Calculated properties

Al(CH₃CH(CH₂)CH₃)2I on an Al-terminated D0₂₃-ZrAl₃(110) slab was studied in rev-vdW-DF2 (remark: some starts fell apart, so it may be short-lived), where its Al–I bond distance in the adsorbate equals 2.85 Å. One N2 molecule in silicon-rich hydrogenated amorphous silicon nitride (SiN:H) with 13% H (modelled as Si52N56H16) (at one cell's lowest site, centred 2.36 Å from the nearest atom of the undisturbed glass, closest contact N to H 2.46 Å) was studied in PBE0-D3(BJ) on r2SCAN+rVV10 geometries (remark: not checked against measurements; the glass is a bond-switching model; for the intact gas, which may also react with the glass), where its incorporation energy E_inc (free-gas reference, negative means bound) equals -0.18 eV. A Si atom (bonded to 3 C and Cl) of intact adsorbed SiMe3Cl on bare Cu(100) (coverage 0.99 per nm²) was studied in PBEsol ΔSCF on r2SCAN+rVV10 geometries (remark: not checked against measurements; the hole is probably overscreened in this small cell), where its Si 2p3/2 core-level shift relative to Si bonded to 3 C and Cl in gas-phase SiMe3Cl (adsorbate-free surface's work function added) equals -0.77 eV. B diffusion along the coincidence interface of Mo(110) with Si-terminated 3C-SiC(111) (6:5 lattice match, 19.5° rotation, strains of 2.3% and 0.2% in SiC) was studied in RPBE (remark: the same calculation in r2SCAN missed its lab check; an idealized interface; some host atoms leave their sites in the lowest form), where its B interstitial migration barrier along [1̄11] equals 0.98 eV and its B interstitial migration barrier along [11̄2] equals 1.74 eV. Within r2SCAN+rVV10, the reaction Ga(dmae)* + F* + Hdmae(g) → Ga(dmae)2* + HF(g) (dmae = 2-dimethylaminoethoxide) at a top Ga atom (originally bonded to 5 F) on GaF₃(011̄2), fivefold site (lateral cell area of 2.01 nm²) (remark: not checked against measurements; a state may be metastable) is found to have an energy of reaction for ligand uptake of -1.08 eV. A top Y atom (originally bonded to 8 F) carrying 3 I (the surface has 3 F fewer) on YF₃ (010) (lateral cell area of 1.66 nm²) was studied in r2SCAN+rVV10, where its atomic charge of Y from Bader analysis equals 2.32 e, its sum of the Bader charges of the ligands equals -2.00 e, its outward relaxation of the Y atom equals 0.03 Å, its shortest bond distance from the Y atom to the surface equals 2.25 Å and its number of remaining Y–surface bonds equals 6. Within PBE0-D3(BJ)/SMD//B3LYP-D4 with 12 explicit outer waters, the aqueous equilibrium [Bi(C2H5NO2)(OH)(H2O)3]²⁺ + C2H4NO2⁻ ⇌ [Bi(C2H4NO2)2(H2O)4]⁺ (ligand, in any protonation state: glycinate) (remark: the same calculation in ωB97M-V/SMD missed its lab check; the method's mean absolute error on like measurements is 3.3 log units) is found to have a log10 of the complex formation constant at 25 °C of 7.7. Within r2SCAN+rVV10, monoclinic (P21/c) Hf0.5Zr0.5O2 with Ho on 18.8% of the cation sites and compensating vacancies on 4.69% of the O sites (stress-free, one quasi-random Hf13Zr13Ho6O61 cell) is found to have an effective coordination number (ECN) of Ho of 6.6, a mean bond length around Ho of 2.278 Å, an effective coordination number (ECN) of Hf of 6.6, a mean bond length around Hf of 2.126 Å, an effective coordination number (ECN) of Zr of 6.2 and a mean bond length around Zr of 2.122 Å. A Zn atom (bonded to 4 O at 1.90 to 2.15 Å) in In-Ga-Zn oxide (amorphous, 1:1:4 metal atomic ratio) (melt-quench model no. 6, without defects) was studied in LAK on r2SCAN geometries (remark: such values missed their lab check; a learned potential made the glass), where its QCC C_Q for Zn-67 equals -30.5 MHz. N on Si's site with added H near the interface of pseudomorphic Si0.75Ge0.25 on Si(001) (d_int = 0.3 Å (in Si₀.₇₅Ge₀.₂₅, from interface #1)) was studied in HSE06 hybrid DFT (remark: one site in one model), where its M_tot (spin) for charge state -1 equals 1 Bohr magnetons and its maximum on-site spin moment from Hirshfeld partitioning, on Si, charge state -1 equals 0.41 Bohr magnetons. a single O adatom on Ag(110) was studied in RPBE (remark: the same calculation in r2SCAN+rVV10 missed its lab check on barriers), where its lowest hopping diffusion barrier equals 0.076 eV and its ΔE_hop, second easiest direction equals 0.311 eV. Within r2SCAN meta-GGA, an O atom (bonded to 2 In and 1 Ga; 3.70 Å from the defect) at an O vacancy (charge +2; the missing O was bonded to 2 In, 1 Ga and 1 Zn; nearest metals In at 2.3 Å, In at 2.3 Å, Ga at 2.3 Å, Zn at 2.4 Å and Ga at 3.6 Å) in In-Ga-Zn oxide (amorphous, 3:2:1 metal atomic ratio) (remark: not checked against measurements; a learned potential made the glass; includes a lasting rearrangement of the glass; without the cell's charged background, about 0.2 eV higher per unit of positive charge; with the core hole its sign may differ) is found to have an O 1s binding energy shift in the initial-state approximation, relative to the O mean in the pristine film of 0.17 eV and a change in the atom's initial-state O 1s binding energy on introducing the defect of 0.13 eV.